DFT results

[r2SCAN+rVV10] PtSeS (space group C2/m, #12): m_h* at 19° from [101] = 0.85 m_0, effective hole mass parallel to b = 1.2 m_0, m_h* at 15° from [10−1] = 2.1 m_0
[r2SCAN] NiRuIr2 (space group P4/mmm, #123): net magnetization = 0.18 Bohr magnetons per atom